Calculated properties

| Crystal | Symmetry | Functional | Result |
|---|---|---|---|
| Ca8PdIn2 | C2/m | r²SCAN | interband imaginary permittivity ε″ at 0.5 eV 45; interband imaginary permittivity ε″ at 0.75 eV 36; interband imaginary permittivity ε″ at 1 eV 35; interband imaginary permittivity ε″ at 1.25 eV 25; interband imaginary permittivity ε″ at 1.5 eV 19; interband imaginary permittivity ε″ at 2 eV 11 |
| Hf6CuC4 | Cmcm | r²SCAN | ħω_p 2.43 eV; v_F,rms 3.21 ×10⁵ m/s; product of resistivity and mean free path 29.1 ×10⁻¹⁶ Ω m²; min. plasma freq. 1.84 eV; plasma frequency along the direction where it is highest 3.12 eV; electrical resistivity times electron mean free path (ρ·λ) for transport along the best axis 19.3 ×10⁻¹⁶ Ω m² |
| Li2AgHgF8 | P-1 | r2SCAN with spin–orbit coupling | Hg orbital moment for magnetization along [−0.95 1 −0.02] 0.059 μ_B; Hg orbital moment for magnetization along [1 0.91 −0.99] 0.061 μ_B |
| TaNb2Zn | P4/mmm | r²SCAN | ρλ along the worst axis 12.2 ×10⁻¹⁶ Ω m² |